According to harmonic transition-state theory on r2SCAN+rVV10//rev-vdW-DF2, the reaction MoCp(CO)2(NO)* → Mo(CO)2(NO)* + (Cp)* on Mo(321) (remark: the same calculation in rev-vdW-DF2 missed its lab check on barriers; it probably has a faster way to split; only an estimate, as no saddle converged; further bonds break past the saddle) has a log10(k$_f$/s⁻¹) at 200 °C of 0.5, a log10(k$_f$/s⁻¹) at 300 °C of 3.0, a log10(k$_f$/s⁻¹) at 400 °C of 4.8, a log₁₀(k_−1/s⁻¹), reverse step, per site with θ = 1 for each reacting adsorbate, T = 300 °C of -6.3 and a log₁₀ of the surface reaction probability per collision from the gas phase at 300 °C of 0.0.
At the harmonic transition-state theory on r2SCAN+rVV10//rev-vdW-DF2 level, the dissociation of adsorbed PH into adsorbed H and P on Al-terminated RuAl(100) (remark: the same calculation in rev-vdW-DF2 missed its lab check on barriers) shows a log10(k$_f$/s⁻¹) at 200 °C of 10.9, a log10(k$_f$/s⁻¹) at 300 °C of 11.3, a log10(k$_f$/s⁻¹) at 400 °C of 11.5 and a log₁₀(k_−1/s⁻¹), reverse step, per site with θ = 1 for each reacting adsorbate, T = 300 °C of 6.2.